InScSb2S6 in R3m, +3% biaxial strain in the (0001) plane by r²SCAN+rVV10 (remark: without LO-TO splitting) => highest-frequency Γ mode without LO–TO splitting 310 cm^-1
AgSrBa2 in P4/mmm by optB88-vdW => product of resistivity and electron mean free path in the ab plane 22.19 10⁻¹⁶ Ω m², ρ_0λ along c 23.91 10⁻¹⁶ Ω m²
ZnAu2Al in P4/mmm by PET-OMat-S (machine-learned potential) (remark: doubtful: it relaxed to a cell whose proportions differ from the given one's by over 8%) => bulk modulus B 111 GPa
Rb2CuF5 in P4/mmm by DFT-PBEsol (remark: not the ground state; doubtful) => ΔE_f -2.17 eV per atom
GaBAs2 in R3m, at 5 GPa by DFT-PBEsol (remark: doubtful: the gap is so narrow that the bands may be crossed or inverted) => calculated direct band gap 0.487 eV
RuPdGe2 in P4/mmm by r²SCAN-L => mean density of states in a window of roughly ±0.2 eV centred on E_F 0.497 states/eV per atom, ⟨v_F⟩ 4.796 10⁵ m/s
CuRuHf2 in Fm-3m, +1.6% uniaxial strain along [110], other dimensions held by PET-OMAD-S (machine-learned potential) => strain energy 2.963 meV per atom, longitudinal stress in uniaxial tension (+) or compression (−) 3.515 GPa
Cu2Y2Zn2As3P in Cm, -1% biaxial strain in the (001) plane by PET-OMAD-S (machine-learned potential) => strain energy 1.034 meV per atom, mean in-plane stress σ_∥ (positive = tensile) -0.927 GPa
TaHfGe in I4/mmm by DFT-r2SCAN => atomic volume 18.2 Å³ per atom
PtTiSi in P-62m by DFT-r2SCAN => Θ_D (elastic) 425.6 K
Pb4Se2STe in Cm, +1% uniaxial strain along [001] by r²SCAN+SOC (remark: doubtful: the gap is so narrow that the bands may be crossed or inverted) => calculated bandgap 0.14 eV
ZnMg3S3Te in R3m, on the lattice of Cd3ZnS3Te by r²SCAN+rVV10 => calculated direct band gap 2.203 eV
La4Se3SCl4 in Pm by DFT-r2SCAN => relative permittivity ε_r (electronic contribution, averaged over directions) 6.145, orientationally averaged refractive index in the long-wavelength limit 2.479
GaAgHf in P-6m2 by RPA@r²SCAN => ΔE_f -0.23 eV per atom
ZnTl2GeS4 in I-42m by PET-MAD-S 1.6 (machine-learned potential) (remark: without LO-TO splitting) => highest-frequency Γ mode without LO–TO splitting 385 cm^-1
In4Se5S in Cm, -1.2% uniaxial strain along [010] by r²SCANh => calculated bandgap 1.45 eV
KCsBr2 in R-3m, at 2 GPa by r²SCAN+SOC => atomic volume 37.6 Å³ per atom
Hg2Zn2SSe2Te in Pmm2 by TASK (remark: doubtful) => harmonic mean of the directional hole effective masses 0.206 mₑ
CuPdCa2 in Fm-3m by DFT-HSE06 => atomic volume 22.8 Å³ per atom
AuPdCa2 in Amm2 by PET-OMAD-S (machine-learned potential) => ΔE_f -0.71 eV per atom
Ta3Hf2N4 in P-3m1 by DFT-PBEsol => atomic volume 11.8 Å³ per atom
Mo2PtS3Se3 in P3m1 by SCAN+rVV10 => atomic volume 19.8 Å³ per atom
La2CoRhSi6 in Amm2 by r²SCAN+rVV10 => mean density of states in a window of roughly ±0.4 eV centred on E_F 0.332 states/eV per atom, ΔH_mix relative to LaCoSi3 (I4mm) and LaRhSi3 (I4mm) -2.382 meV per atom
In4NAs2Bi in P3m1 by DFT-HSE06 => ΔE_f 0.08 eV per atom